DFT results

AlN, nearest-neighbor S_N–Ca_Al pair, charge +1, spin 1/2, about Cs symmetry, nucleus: Al with 4 N at 1.86 to 1.90 Å, 1.9 Å from the atom with the most spin, mean of 2 alike by r2SCAN on HSE06 geometries (remark: the sign means little, as η is near 1) → ²⁷Al C_Q 5.00 MHz